[HSE06 on r²SCAN+rVV10 geometries] ZrO₂:Ni (Pca2₁, 9.38% cation-site substitution, 4.69% of O sites vacant for charge balance), stress-free, one quasi-random Zr29Ni3O61 cell, uniform polarization reversal with oxygen crossing the cation planes, through Pbcm (remark: not checked against measurements): ΔE_sw (switching barrier) = 168.6 meV per formula unit
[LDA] Pca2₁ ZrO₂ with 6.25% Sn on the cation sites, stress-free, one quasi-random Zr30Sn2O64 cell, uniform polarization reversal through the tetragonal structure (remark: not checked against measurements): ΔE_sw (switching barrier) = 35.9 meV per formula unit, E_reversed − E_initial (dopants fixed in place) = 0.8 meV per formula unit, spontaneous polarization P_s (half the switched charge along c) = 54.9 μC cm⁻²
[r²SCAN] ZrO₂:Al (Pca2₁, 6.25% cation-site substitution, 1.56% of O sites vacant for charge balance), (001) film at -1% biaxial strain, one quasi-random Zr30Al2O63 cell, uniform polarization reversal with oxygen crossing the cation planes, through Pbcm (remark: not checked against measurements): ΔE_sw (switching barrier) = 133.5 meV per formula unit, E_reversed − E_initial (dopants fixed in place) = 16.4 meV per formula unit, spontaneous polarization P_s (half the switched charge along c) = 73.7 μC cm⁻²
[r²SCAN] Pca2₁ HfO₂ with 6.25% Ti on the cation sites, stress-free, one quasi-random Hf30Ti2O64 cell, lowest unconstrained path found for polarization reversal in 32 formula units (remark: not checked against measurements): ΔE_sw (switching barrier) = 63.1 meV per formula unit